Calculated properties

Compound, Symmetry, System, Method, Remark, Result
diffusion of B within the plane of the Σ3 (111)/[1-10] symmetric tilt GB of FCC Cu, -, -, PBEsol, the same calculation in r2SCAN missed its lab check, "Ea along [1-10], with any defect formation energy included 0.75 eV; Ea along [11-2], with any defect formation energy included 0.75 eV; activation energy in the easiest direction minus the bulk value -0.23 eV; activation energy of the triple product sδD_gb minus that of bulk diffusion (easiest direction) -0.22 eV"
outward H diffusion at the N-terminated (10-11) surface of ε-TaN, -, "the most weakly bound atom of an adsorbed layer of 9.5 H atoms/nm² (8 per cell), with the others left on the surface, from its most stable site 2.15 to 4.3 Å deep to that up to 2.15 Å deep", RPBE on rescaled rev-vdW-DF2 geometries, not checked against measurements, overall energy barrier without zero-point correction 2.05 eV
4H-silicon carbide, -, "vanadium replacing silicon paired with a hydrogen interstitial, 4H polytype, charge -2, spin 1, on the quasi-cubic site of Si, about Cs symmetry, nucleus: V with 1 H at 1.70 Å and 4 C at 2.05 to 2.10 Å, part of the defect and with the most spin", HSE06, "transition-metal guests' couplings missed their lab check; the orbital term is left out, and may be large", A(⁵¹V) principal value (smallest in magnitude) -56.0 MHz; ⁵¹V principal hyperfine parameter Aii of intermediate magnitude -82.5 MHz; principal ⁵¹V hyperfine coupling constant of largest magnitude -86.6 MHz; isotropic hyperfine coupling of vanadium-51 due to core polarisation -230 MHz
silicon, -, "sulfur–nickel complex (S_{Si}–Ni_{i}), charge +1, spin 1/2, about C1 symmetry, nucleus: Si with 4 Si at 2.35 to 2.37 Å, 4.79 Å from the atom with the most spin", HSE06, -, N↑ − N↓ in the atom's Voronoi cell 0.022 electrons; Ns↑ − Ns↓ in the atom's PAW sphere 0.004 electrons; site-projected net spin of p character (PAW sphere) 0.007 electrons
monoclinic hafnium oxide, P2_1/c, "barium–lithium complex (Ba_{Hf}–Li_{i}), charge 0, spin 1/2, about C1 symmetry, nucleus: Hf with 7 O at 2.00 to 2.35 Å, 2.13 Å from the atom with the most spin", PBEsol on HSE06 geometries, this charge is never the stable one; the isotropic part lacks core polarization, ¹⁷⁷Hf isotropic hyperfine parameter a_iso -12.0 MHz; ¹⁷⁷Hf anisotropic hyperfine parameter b (A∥ = a + 2b) 0.48 MHz
monoclinic ZrO2, P21/c, "Se on O's site, on the O site with 3 Zr neighbours at a mean 2.09 Å, net spin 1 μB at charge +3 and 0 μB at charge +2", HISS, it has rearranged away from the named sites; one charge is never the lowest (negative U); the host also self-traps holes; such values missed their lab check, "Eem^vert (h⁺ capture, initial q = +2) 0.75 eV; vertical excitation energy from the VBM to the defect level, initial charge state +3 2.94 eV"
SiO2 on the (0001) and (000-1) surfaces of 4H-SiC, -, "added N atom (bonded to 3 Si at 1.77 to 2.02 Å; 0.3 Å into the amorphous SiO2 from the interface at the Si face (0001) of 4H-SiC) at a C dangling bond (backed by three Si, a C adatom over a second-layer C) with N in place of the C (charge 0; 0.3 Å into the amorphous SiO2 from the interface at the Si face (0001) of 4H-SiC) in a stack", HSE06, one small model of the interface; atoms move off their sites, "q_N (IAO, ground state) -1.04 e"
Ti2AlC, P6_3/mmc, lanthanum replacing titanium, optB86b-vdW on r2SCAN geometries, not checked against measurements, heat of solution of lanthanum (references: bulk La and bulk Ti) 2.81 eV
pristine SrO-terminated (001) facet of SrTiO3 in its tetragonal phase, -, "etch step CHF3(g) → CHF2 (on 1 O and 2 Sr) + F (on 4 Sr and 1 Ti), with the surface's Ti-O, Sr-O and Sr-O parted (CHF3 breaking its C-F bond), 1.21 nm² cell", HSE06-D3(BJ)//r2SCAN+rVV10, not checked against measurements, reaction energy from the separated reactants to the product -2.97 eV
RuCl2(CO)3(a) → RuCl(CO)3(a) + Cl(a) on the Ru(0001) surface with a preadsorbed oxygen density of 7.9 atoms/nm², -, 1.02 nm² cell, r2SCAN+rVV10//rev-vdW-DF2, "the same calculation in rev-vdW-DF2 missed its lab check on clean surfaces' barriers; the barrier may be too high, as the path starts above the reactants' lowest state", "activation energy from the adsorbed reactant 0.82 eV; apparent activation energy relative to the gas-phase reactant -2.57 eV; change in apparent activation energy relative to the clean surface, both measured from the gas phase 2.78 eV"
gaseous As(SMe)3, -, name: tris(methanethiolato)arsine, binary-encounter-Bethe (BEB) theory on Hartree-Fock orbitals with an ωB97M-V threshold, not checked against measurements, electron-impact TICS at 70 eV 23.4 Å²; electron-impact TICS at 100 eV 22.1 Å²; electron-impact TICS at 200 eV 16.7 Å²; electron-impact TICS at 500 eV 9.46 Å²; electron-impact TICS at 1000 eV 5.64 Å²
Hf2Si2O5N2 with an amorphous structure, -, "reaction Si-O + HCl → Si-Cl + H-O of one molecule with one Si-O bond, at one 1.61 Å bond picked for a low transition state, with the attacked Si bonded to 3 O and 1 N, and the leaving O to 2 Si at an angle of 176° to the bond, with the molecule beside it, before it reacts", r2SCAN+rVV10, a learned potential made the glass, net atomic charge on the attacked Si (Bader) 3.22 e; Bader charge on the leaving O atom -1.64 e; net Bader charge on the reacting molecule's Cl -0.36 e; Bader charge of the transferred hydrogen 0.37 e